When MgZrCu (space group P4/nmm) is calculated with DFT (PBEsol) (remark: without LO-TO splitting), the ω_max(Γ) is 259 cm^-1. We ran PET-OMAD-S (machine-learned potential) on Ga5P4Sb (space group Imm2) (remark: without LO-TO splitting) and found that its ω_max(Γ) is 370 cm^-1. We ran rVV10 on H3SBr (space group R3m) (uniaxial [1-100] strain of +1.5%) (remark: without LO-TO splitting) and found that its ω_max(Γ) is 2122 cm^-1. When W3SSe5 (space group P3m1) is calculated with GFN1-xTB (tight binding) (remark: without LO-TO splitting), the ω_max(Γ) is 372 cm^-1. We ran r2SCAN meta-GGA on HgZn3S3Te (space group R3m) (remark: without LO-TO splitting) and found that its ω_max(Γ) is 326 cm^-1. We ran vdW-DF2 on chalcopyrite ZnSnAs2 (uniaxial [001] strain of -1.6%) (remark: doubtful: differences from other cells or methods may come from unequal k-meshes, smearings or other settings; without LO-TO splitting) and found that its ω_max(Γ) is 200 cm^-1. We ran PET-OMAD-S (machine-learned potential) on HfWN2 (space group P-6m2) (remark: without LO-TO splitting) and found that its ω_max(Γ) is 588 cm^-1. When MgHg4STe4 (space group Imm2) is calculated with PET-OMat-S (machine-learned potential) (remark: without LO-TO splitting), the ω_max(Γ) is 283 cm^-1. When Sn2Ge3S2Se3 (space group R3m) (at 2 GPa) is calculated with DFT (PBEsol) (remark: without LO-TO splitting), the ω_max(Γ) is 245 cm^-1. We ran r2SCAN meta-GGA on intermetallic TiRhPdAg (space group Pmmm) (constrained to the ZrRhPdAg lattice) (remark: without LO-TO splitting) and found that its ω_max(Γ) is 197 cm^-1. When YAgSSe (space group R-3m) is calculated with r2SCAN+D3(BJ)-ATM (remark: without LO-TO splitting), the ω_max(Γ) is 302 cm^-1. When B2 CoFe ((111) plane strained biaxially by -3%, remaining dimensions unchanged) is calculated with EAM (force field) (remark: without LO-TO splitting), the ω_max(Γ) is 339 cm^-1. We ran r2SCAN meta-GGA on TlInTe2 (thallium indium telluride) (space group I-4m2) (remark: without LO-TO splitting) and found that its ω_max(Γ) is 177 cm^-1. We ran DFT (PBEsol) on MgInAlO4 (magnesium indium aluminum oxide) (space group R3m) (remark: without LO-TO splitting) and found that its ω_max(Γ) is 703 cm^-1. When Hf3TiBi2P2 (hafnium titanium bismuth phosphide) (space group P3m1) is calculated with SevenNet-l3i5 (machine-learned potential) (remark: without LO-TO splitting), the ω_max(Γ) is 392 cm^-1. When intermetallic Mn2OsSn (space group F-43m) is calculated with DFT (PBEsol) (remark: doubtful; without LO-TO splitting), the ω_max(Γ) is 239 cm^-1. We ran DFT (PBEsol) on CsHO (space group Cmc21) (remark: doubtful: two programs disagree under PBEsol; without LO-TO splitting) and found that its ω_max(Γ) is 3314 cm^-1. When LaIn2BiTe4 (lanthanum indium bismuth telluride) (space group P2/m) ((001) plane strained biaxially by +3.6%, remaining dimensions unchanged) is calculated with r2SCAN meta-GGA (remark: without LO-TO splitting), the ω_max(Γ) is 122 cm^-1. When HgGa4P4Te (space group R3m) is calculated with r2SCAN meta-GGA (remark: without LO-TO splitting), the ω_max(Γ) is 371 cm^-1. When Ca5Se4Te (space group I4/m) (biaxial ε_∥ = -2%, (001) plane) is calculated with DFT (PBEsol) (remark: without LO-TO splitting), the ω_max(Γ) is 232 cm^-1. When In4Te3 (indium telluride) (space group R-3m) (constrained to the Bi4Te3 lattice) is calculated with PET-OMAD-S (machine-learned potential) (remark: without LO-TO splitting), the ω_max(Γ) is 107 cm^-1. We ran HSE06 hybrid DFT on Sr4Cd4SiGe3 (space group I4mm) (remark: without LO-TO splitting) and found that its ω_max(Γ) is 215 cm^-1. When Sr4GeS5 (space group I4) (at 2 GPa) is calculated with r2SCAN meta-GGA (remark: without LO-TO splitting), the ω_max(Γ) is 271 cm^-1. We ran DFT (PBEsol) on CaLiSb (space group I4/mmm) (remark: without LO-TO splitting) and found that its ω_max(Γ) is 310 cm^-1.